Computed values

| formula | system | theory | remark | quadrupole coupling C_Q of ¹⁷O [MHz] |
|---|---|---|---|---|
| low-density amorphous structure of InGaZnO₄ at 5.24 grams per cubic centimetre | O atom (bonded to 2 In and 1 Zn at 1.88 to 2.12 Å), pristine, quenched model 1 | r2SCAN with semicore states | such values missed their lab check; a learned potential made the glass | 3.95 |